hydrogen-passivated Si(100)-2×1 surface with a single H on every dimer atom, surface Si atom (bonded to H and 2 Si, and to F of the adsorbate; 0.1 Å above the adsorbate-free surface's top heavy atom; one of 2 alike) beside reacted XeF2 (split into Xe (with no bond to the surface) and 2 × F (on Si)), adsorbed at a surface density of 0.85 × 10¹⁴ per cm² by r2SCAN ΔSCF on r2SCAN+rVV10 geometries (remark: its lab check passed, but had no case like this; other products may be lower) → Si 2p3/2 binding energy (referenced to the vacuum level of the adsorbate-free surface, calibrated to one measured line) 105.23 eV, E_B(Si 2p3/2) − E_B(substrate Si 2p3/2) 1.38 eV, initial-state contribution to the substrate-referenced silicon 2p3/2 binding-energy shift 0.65 eV, Si 2p3/2 final-state shift vs. the substrate line 0.73 eV
thermal ALD of NiSi on Ni/Si-terminated NiSi(111) using Ni(CO)4 and then Si2H6, doses: 10 Pa for 2 s then 100 Pa for 10 s, with 5 s purges by a mean-field microkinetic model on rev-vdW-DF2 (worse than guessing on published processes) (remark: this model missed its lab check; growth from the precursor alone may be false; the model has no sink for the precursor's carbon, so any that stays limits growth; no growth of NiSi, with solid C favoured; that may be false, as this functional puts deposition too far uphill) → net growth per cycle of nickel at a deposition temperature of 100 °C 0.00 atoms/nm², net growth per cycle of silicon at a deposition temperature of 100 °C 0.00 atoms/nm²
alpha-aluminum oxide (R-3c), (Mg_Al–H_i) defect complex, charge +1, spin 1/2, about C1 symmetry, nucleus: Al with 6 O at 1.83 to 1.99 Å, 1.88 Å from the atom with the most spin by PBEsol on HSE06 geometries (remark: this charge is never the stable one; the isotropic part lacks core polarization) → ²⁷Al isotropic hyperfine coupling constant -18.6 MHz, axial hyperfine coupling constant b of ²⁷Al with A∥ = a + 2b 0.62 MHz
amorphous oxide with a metal composition of In:Ga:Zn = 5:1:6, O atom (neighbours Zn at 2.00 Å (which has 3 O), In at 2.11 Å (5 O), Zn at 2.17 Å (5 O), In at 2.31 Å (6 O); 2.94 Å from the defect) at an O vacancy (charge +1; the missing O was bonded to 4 Zn; nearest metals Zn at 1.8 Å, Zn at 1.8 Å, Zn at 1.9 Å, Zn at 2.1 Å and Ga at 3.4 Å) by r2SCAN (remark: not checked against measurements; a learned potential made the glass; it may ionize in a larger cell; this form is never the stable one in HSE06) → isotropic ¹⁷O hyperfine constant a_iso -39.5 MHz, ¹⁷O hyperfine coupling A_xx (smallest-magnitude principal value) -32.3 MHz, principal ¹⁷O HFCC (middle in magnitude) -32.6 MHz, oxygen-17 principal hyperfine parameter A of largest magnitude -53.5 MHz
HfCp(NMe2)3 adsorbed on hydroxylated hexagonal La2O3(0001), with 10.0 OH per nm², coverage 0.83 per nm², intact by r2SCAN+rVV10 (remark: not checked against measurements; one of several forms of this termination; the surface is metastable, as it has a lower form) → adsorption energy (negative if bound) -1.36 eV
elementary step CH2CHCHC* → CHCHCHC* + H* at the Al/Ni-terminated (110) surface of NiAl by rev-vdW-DF2 (remark: not checked against measurements) → energy change of the surface reaction, each species adsorbed on its own -0.01 eV
reaction Rh(acac)(CO)2(g) + Al(C2H5)3(g) → RhAl(s) + CH3CCC(CH3)O(g) + CH3CHO(g) + 2 C2H4(g) + 2 CO(g) + 2 H2(g), acac: acetylacetonate by rev-vdW-DF2 (remark: this method missed its lab check, putting depositions too far uphill) → reaction energy without zero-point or thermal corrections 3.95 eV, Gibbs free energy change at 200 °C for gaseous reactants and products each at 1 bar -0.82 eV, Gibbs free energy change at 300 °C for gaseous reactants and products each at 1 bar -1.67 eV, Gibbs free energy change at 400 °C for gaseous reactants and products each at 1 bar -2.51 eV
β-gallium(III) oxide (C2/m), Hf_Ga, Ga(oct) site, q = +1, N_def = 1×10²⁶ m⁻³, 300 K, relaxation-time approx., no scattering by free electrons or holes by r2SCAN + T-matrix and Boltzmann transport (remark: this method missed its lab check on dopants that give free carriers; the defect's scattering is probably a little low) → frequency at which the cumulative κ_L reaches 50% of its total 2.0 THz, phonon mean-free-path threshold below which 50% of heat conduction occurs 60 nm
gas-phase reaction MoOCl → MoCl + O by ωB97M(2)//PBE0-D3(BJ) (remark: not checked against measurements) → reaction enthalpy at 298 K 633.6 kJ/mol
2H-molybdenum disulphide (P63/mmc), (H_i–H_i) defect complex, 2H polytype, at the measured lattice, charge 0, atom: S with 3 Mo at 2.38 to 2.40 Å, 2.2 Å from the defect by r2SCAN ΔSCF (remark: such values missed their lab check, which had only other elements) → binding-energy shift of the S 2p photoemission peak from its position in the defect-free material 0.07 eV, initial-state contribution to the S 2p core-level shift relative to the perfect crystal 0.05 eV, final-state contribution to the S 2p core-level shift relative to the perfect crystal 0.02 eV
a single W adatom on monolayer WSe2 by PBEsol (remark: the same calculation in r2SCAN+rVV10 missed its lab check on barriers; the adatom is metastable, as it's lower once it enters or rearranges the surface) → activation energy for adatom hopping along the easiest direction 0.454 eV
gas-phase dissociative ionization e⁻ + CH2SiMe3 → CH3Si(CH2)CH3⁺ + CH3 + 2 e⁻, parent molecule: trimethylsilylmethyl radical by CCSD(T)//ωB97X-D3(BJ) (remark: not checked against measurements) → thermochemical threshold at 0 K 10.08 eV